Calculated properties

- pristine Cu(110), ordered monolayer of the amine C4H11N (R-NH2 → RNH2*, R = butyl), coverage 4.46 molecules nm⁻², 2 per surface cell: BEEF-vdW on rev-vdW-DF2 geometries (remark: not checked against measurements) work function of the unfunctionalized surface 4.65 eV
- the aqueous cleavage of the Ti-N bond of Ti(OH)3-NHTi(OH)3 (a cluster model of the oxidised surface of a nitride of Ti) by acetic acid, 3 further explicit waters, etchant at 1 mol/L, a path on which the metal first binds the new group: PBE0-D3(BJ)/SMD//B3LYP-D4 (remark: this method missed its lab check; the metal has fewer neighbors than in many solids, so may react far more easily than its film; the metal may hold too few waters; ωB97M-V's barriers on metals are below measured ones; forms with a further bridge, which can be much lower, were left out) Gibbs free energy barrier at 25 °C (largest rise from the reactants or any preceding minimum) 16.2 kJ mol⁻¹, log10 k (Eyring, per bond, k in s⁻¹, 25 °C, 1 M etchant) 10.0
- a-InGaZnO4 (6.9 OH/nm²), Zr atom (in C4H12N2Zr; bonded to 2 N, and to 3 O of the surface) of the adsorbed product of the step O-H* + O-Zr(NMe2)3* → (O)2Zr(NMe2)2* + HNMe2 (earlier: Zr(NMe2)4 binds at O-H and loses NMe2 as HNMe2), at a coverage of 0.86/nm²: r²SCAN on r²SCAN+rVV10 geometries (remark: one small patch, and a learned potential made the glass; the surface is metastable, as it has a lower form; the product may have lower forms) ground-state q_Bader(Zr) 2.50 e, Zr Bader charge (core-hole state, incl. hole charge) 2.49 e, screening electrons gained by the adsorbate with the core hole (Bader count, which overstates charge transfer) 0.60
- surface-fluorinated rutile-type SnO2(110) with an areal F density of 9.3 nm⁻², reaction Sn* + 4 F* + C2H6(g) → Sn vacancy + SnF3(C2H5)(g) + HF(g) at a top Sn atom (originally bonded to 5 O and 1 F), surface area of 1.29 nm² per cell: HSE06-D3(BJ)//r²SCAN+rVV10 (remark: r2SCAN+rVV10 missed its lab check on which materials etch; sensitive to the slab's thickness) overall reaction energy per removed atom 5.89 eV
- thermal ALD of ruthenium films on Ru(0001) from RuH2(PF3)4, with O2 as the second reactant, doses: 10 Pa for 2 s then 100 Pa for 10 s, with 5 s purges: a mean-field microkinetic model on optB88-vdW//rev-vdW-DF2 (worse than guessing on published processes) (remark: this model missed its lab check; near this end, growth that counts as self-limited may still rise with the dose) lower bound of the atomic layer deposition temperature window, scanned over 50–400 °C 175 °C, ALD process window, max. temperature (50–400 °C scanned) 200 °C
- clean m-HfO2(001), C atom (bonded to 3 H and N; one of 2 alike) of intact adsorbed HNMe2, at a coverage of 0.95/nm²: HSE06 ΔSCF on r²SCAN+rVV10 geometries (remark: not checked against measurements; the surface is metastable, as it has a lower form) ΔBE(C 1s) relative to C bonded to 3 H and N in HNMe2(g) 0.18 eV
- bare monoclinic ZrO2(001), ordered monolayer of the amine C4H11N (R-NH2 → RNH2*, R = butyl), 3.73 molecules per nm², 1 per cell: optB88-vdW on rev-vdW-DF2 geometries (remark: not checked against measurements; the surface may rebuild to a lower form) grafting energy per molecule from the vapour onto the ungrafted surface (favourable when negative) -1.89 eV
- 4H-SiC(0001) with a monolayer of H (one on each outermost Si atom), etch step (*C)3SiH + H2O2(g) → (*C)2SiH(OH) + *C(OH) (H2O2 breaking the Si-C back bond), simulation cell of 0.98 nm²: r²SCAN+rVV10 (remark: on the hexagonally stacked one of this polytype's two terraces; other bonds change too) ZPE(product) − ZPE(separated reactants) 0.15 eV